Simulation summary

When NaTaN₂ (R-3m, rhombohedral) is calculated with an independent-particle absorption spectrum (r2SCAN+rVV10, shifted to HSE06's gap), the double refraction for 589 nm light is 0.761, the index of refraction n for 589 nm light is 2.97 and the theoretical offset of the absorption edge above Eg is 0.69 eV. We ran an independent-particle absorption spectrum (r2SCAN, shifted to HSE06's gap) on RbCu2TaS4 (Pma2) and found that its double refraction for 589 nm light is 0.270, its index of refraction n for 589 nm light is 2.30 and its theoretical offset of the absorption edge above Eg is 0.34 eV. We ran an independent-particle absorption spectrum (r2SCAN, shifted to HSE06's gap) on NbO(PO₄) (P4/n, tetragonal) and found that its double refraction for 589 nm light is 0.099, its index of refraction n for 589 nm light is 1.97 and its theoretical offset of the absorption edge above Eg is 0.25 eV. We ran an independent-particle absorption spectrum (r2SCAN+rVV10, shifted to HSE06's gap) on Cs₂ScInBr₆ (Fm-3m, cubic) and found that its double refraction for 589 nm light is 0.000, its index of refraction n for 589 nm light is 2.03 and its theoretical offset of the absorption edge above Eg is 0.15 eV. We ran an independent-particle absorption spectrum (r2SCAN, shifted to HSE06's gap) on Sr₂MgWN₄ (I-4, tetragonal) and found that its double refraction for 589 nm light is 0.118, its index of refraction n for 589 nm light is 2.36 and its theoretical offset of the absorption edge above Eg is 0.05 eV. When NaSrHfSbO₆ (F-43m, cubic) is calculated with an independent-particle absorption spectrum (r2SCAN, shifted to HSE06's gap), the double refraction for 589 nm light is 0.000, the index of refraction n for 589 nm light is 1.90 and the theoretical offset of the absorption edge above Eg is 0.94 eV. We ran r2SCAN meta-GGA on Ca₂BN₂Cl (R-3m, rhombohedral) (gap: own, wavelength: 589, thickness: 500) and found that its double refraction for 589 nm light is 0.188 and its constringence is 25.5. When srilankite ZrTi₂O₆ is calculated with an independent-particle absorption spectrum (r2SCAN, shifted to HSE06's gap), the double refraction for 589 nm light is 0.166, the index of refraction n for 589 nm light is 2.36 and the theoretical offset of the absorption edge above Eg is 0.05 eV. When Si₂(CN₂)N₂ (Aea2, orthorhombic) is calculated with an independent-particle absorption spectrum (r2SCAN+rVV10, shifted to HSE06's gap), the double refraction for 589 nm light is 0.489, the index of refraction n for 589 nm light is 1.86 and the theoretical offset of the absorption edge above Eg is 0.26 eV. When SrLuCuTe₃ (Cmcm, orthorhombic) is calculated with an independent-particle absorption spectrum (r2SCAN+rVV10, shifted to HSE06's gap), the double refraction for 589 nm light is 0.032, the index of refraction n for 589 nm light is 3.25 and the theoretical offset of the absorption edge above Eg is 0.74 eV. When Hg3Nb2O2F8 (Cm) is calculated with an independent-particle absorption spectrum (r2SCAN+rVV10, shifted to HSE06's gap), the double refraction for 589 nm light is 3.447, the index of refraction n for 589 nm light is 3.41 and the theoretical offset of the absorption edge above Eg is 0.14 eV. We ran an independent-particle absorption spectrum (r2SCAN, shifted to HSE06's gap) on SnNb2O6 (C2/c) and found that its double refraction for 589 nm light is 0.331, its index of refraction n for 589 nm light is 2.62 and its theoretical offset of the absorption edge above Eg is 0.13 eV. We ran an independent-particle absorption spectrum (r2SCAN+rVV10, shifted to HSE06's gap) on Rb₂PtCl₄ (P4/mmm, tetragonal) and found that its double refraction for 589 nm light is 0.153, its index of refraction n for 589 nm light is 1.74 and its theoretical offset of the absorption edge above Eg is 1.85 eV. When NaBeSb (P6₃/mmc, hexagonal) is calculated with an independent-particle absorption spectrum (r2SCAN+rVV10, shifted to HSE06's gap), the double refraction for 589 nm light is 0.239, the index of refraction n for 589 nm light is 4.46 and the theoretical offset of the absorption edge above Eg is 0.64 eV. When CsRbBr₆ (P2₁/m, monoclinic) is calculated with an independent-particle absorption spectrum (r2SCAN, shifted to HSE06's gap), the double refraction for 589 nm light is 0.811, the index of refraction n for 589 nm light is 2.14 and the theoretical offset of the absorption edge above Eg is 0.06 eV. We ran an independent-particle absorption spectrum (r2SCAN+rVV10, shifted to HSE06's gap) on Zn₂NCl (Pna2₁, orthorhombic) and found that its double refraction for 589 nm light is 0.045, its index of refraction n for 589 nm light is 2.11 and its theoretical offset of the absorption edge above Eg is 0.07 eV. When KScTe₂ (R-3m, rhombohedral) (gap: own, wavelength: 589, thickness: 500) is calculated with r2SCAN+rVV10, the double refraction for 589 nm light is 0.333. We ran an independent-particle absorption spectrum (r2SCAN+rVV10, shifted to HSE06's gap) on NaCuS (Cmcm) and found that its double refraction for 589 nm light is 2.560, its index of refraction n for 589 nm light is 3.17 and its theoretical offset of the absorption edge above Eg is 0.28 eV. When KMoO2(AsO4) (Fddd) is calculated with an independent-particle absorption spectrum (r2SCAN, shifted to HSE06's gap), the double refraction for 589 nm light is 0.138, the index of refraction n for 589 nm light is 1.86 and the theoretical offset of the absorption edge above Eg is 0.41 eV. When Si₁₀N₁₃ (P-6, hexagonal) is calculated with an independent-particle absorption spectrum (r2SCAN+rVV10, shifted to HSE06's gap), the double refraction for 589 nm light is 0.009, the index of refraction n for 589 nm light is 2.04 and the theoretical offset of the absorption edge above Eg is 0.30 eV. When PtSc₆Cl₁₀ (P-1, triclinic) is calculated with an independent-particle absorption spectrum (r2SCAN+rVV10, shifted to HSE06's gap), the double refraction for 589 nm light is 0.644, the index of refraction n for 589 nm light is 2.67 and the theoretical offset of the absorption edge above Eg is 0.09 eV. When KNb₂Cl₁₁ (P-1, triclinic) is calculated with an independent-particle absorption spectrum (r2SCAN+rVV10, shifted to HSE06's gap), the double refraction for 589 nm light is 0.117, the index of refraction n for 589 nm light is 2.17 and the theoretical offset of the absorption edge above Eg is 0.29 eV. We ran an independent-particle absorption spectrum (r2SCAN+rVV10, shifted to HSE06's gap) on Cs₃Sn₂Br₉ (P6₃mc, hexagonal) and found that its double refraction for 589 nm light is 0.289, its index of refraction n for 589 nm light is 1.87 and its theoretical offset of the absorption edge above Eg is 0.51 eV. We ran an independent-particle absorption spectrum (r2SCAN+rVV10, shifted to HSE06's gap) on TaI₂Cl₂ (Immm, orthorhombic) and found that its double refraction for 589 nm light is 0.315, its index of refraction n for 589 nm light is 2.63 and its theoretical offset of the absorption edge above Eg is 0.61 eV.